Computed values

| formula | system | functional | remark | Bader effective charge of an individual O atom at a distance of 2.3 Å from the defect center [e] | Bader effective charge of an individual O atom at a distance of 2.5 Å from the defect center [e] | Bader effective charge of an individual O atom at a distance of 2.6 Å from the defect center [e] | Bader effective charge of an individual Hf atom at a distance of 2.6 Å from the defect center [e] | average net Bader charge of 2 oxygen atoms at a distance of 2.7 Å from the defect centre [e] | Bader effective charge of an individual Hf atom at a distance of 2.8 Å from the defect center [e] |
|---|---|---|---|---|---|---|---|---|---|
| monoclinic HfO2 | vacancy–lanthanum defect pair (V_O–La_Hf), net charge -1, at the O lattice position having 3 Hf atoms 2.04 to 2.14 Å away | r2SCAN meta-GGA | the vacancy's electrons may be shared out unevenly | -1.29 | -1.29 | -1.34 | 2.19 | -1.33 | 2.05 |